{"formula": "loss of one ligand from Rh(acac)2* to give Rh(acac)* + acac* on Rh(100)", "case": "acac: acetylacetonate", "xc": "harmonic transition-state theory on r²SCAN+rVV10//rev-vdW-DF2", "remark": "the same calculation in rev-vdW-DF2 missed its lab check on barriers; DFT didn't follow the whole path", "log10 of the forward rate constant in s⁻¹ (200 °C)": 5.8, "log10 of the forward rate constant in s⁻¹ (300 °C)": 7.3, "log10 of the forward rate constant in s⁻¹ (400 °C)": 8.3, "log10 of the backward rate constant in s⁻¹ (300 °C, per site at unit coverages)": 5.4}
{"formula": "adsorbate-free Ta (110) facet", "case": "P atom (bonded to 4 Ta of the surface) of reacted PH3 (split into P (on Ta) and 3 × H (on Ta)), coverage 0.81 per nm²", "xc": "r²SCAN ΔSCF on r²SCAN+rVV10 geometries", "remark": "not checked against measurements; other products may be lower", "core-level P 2p3/2 binding-energy shift (relative to P bonded to 3 H in gaseous PH3, after adding the adsorbate-free surface's work function) [eV]": -4.60, "initial-state part of the P 2p3/2 shift (relative to P bonded to 3 H in gaseous PH3, after adding the adsorbate-free surface's work function) [eV]": -0.11, "final-state (screening) part of the P 2p3/2 shift (relative to P bonded to 3 H in gaseous PH3, after adding the adsorbate-free surface's work function) [eV]": -4.49}
{"formula": "gaseous C2HF", "case": "name: fluoroacetylene", "xc": "binary-encounter-Bethe (BEB) theory on G0W0 levels//ωB97X-D3(BJ)", "remark": "not checked against measurements", "total electron-impact ionization cross section at 12 eV [Å²]": 0.102, "total electron-impact ionization cross section at 15 eV [Å²]": 0.614, "total electron-impact ionization cross section at 20 eV [Å²]": 1.43, "total electron-impact ionization cross section at 30 eV [Å²]": 3.00, "total electron-impact ionization cross section at 50 eV [Å²]": 4.50, "total electron-impact ionization cross section at 70 eV [Å²]": 4.98}
{"formula": "polar Pca2₁ Hf0.5Zr0.5O2 with cation-site Sc and anion-site H fractions of 6.25% and 3.12% respectively", "case": "stress-free, one quasi-random Hf15Zr15Sc2O62H2 cell, single domain, axis 1 the long one and 3 along the polarization as counted from fluorite", "xc": "r2SCAN meta-GGA", "remark": "not checked against measurements", "elastic constant C44 [GPa]": 87, "elastic constant C55 [GPa]": 85, "elastic constant C66 [GPa]": 122}
{"formula": "F-43m AlAs containing 6.8×10²⁰ cm⁻³ of Si_Al defects (3.12% of Al sites)", "case": "periodic array of neutral dopants, at the undoped r2SCAN lattice, no spin-orbit coupling", "xc": "r2SCAN meta-GGA", "remark": "the same calculation in HSE06 missed its lab check", "calculated change in the band gap on doping (between the host-like band edges) [eV]": -0.026}
{"formula": "aqueous conversion of [Hg(C3H4N2)2(H2O)2]²⁺ (roughly seesaw, singlet, ligand bound by 2 ring N, protonated at ring N ×2) to [Hg(C3H4N2)2]²⁺ (linear, singlet, ligand bound by 2 ring N, protonated at ring N ×2)", "case": "balanced by liquid water; ligand, in any protonation state: imidazole", "xc": "ωB97M-V/SMD//B3LYP-D4 with no outer waters", "remark": "not checked against measurements", "standard Gibbs energy change at 25 °C [kJ/mol]": -3.1}
{"formula": "wurtzite AlN", "sg": "P63mc", "case": "Ru on Al's site, charge 0, spin 1/2, about C1 symmetry, nucleus: Al with 4 N at 1.88 to 1.89 Å, 3.15 Å from the atom with the most spin", "xc": "HSE06 hybrid DFT", "quadrupole coupling eQVzz/h of ²⁷Al [MHz]": -1.71, "field-gradient asymmetry η": 0.20, "net spin on the atom (in its Voronoi cell) [electrons]": 0.007, "net s spin on the atom (in its PAW sphere) [electrons]": 0.002, "net p spin on the atom (in its PAW sphere) [electrons]": 0.001, "net d spin on the atom (in its PAW sphere) [electrons]": 0.001}
{"formula": "cobalt metal", "sg": "P63/mmc, no. 194", "case": "in uniaxial strain normal to (0001), lateral lattice held", "xc": "DFT (PBEsol)", "remark": "past the first instability in PBEsol", "distance between the Co-Co neighbours that the load stretches most (at 12% tensile strain) [Å]": 2.637, "distance between the Co-Co neighbours that the load stretches most (at 15% tensile strain) [Å]": 2.687, "distance between the Co-Co neighbours that the load stretches most (at 18% tensile strain) [Å]": 2.738, "distance between the Co-Co neighbours that the load stretches most (at 21% tensile strain) [Å]": 2.789, "distance between the Co-Co neighbours that the load stretches most (at 24% tensile strain) [Å]": 2.840, "distance between the Co-Co neighbours that the load stretches most (at 27% tensile strain) [Å]": 2.892}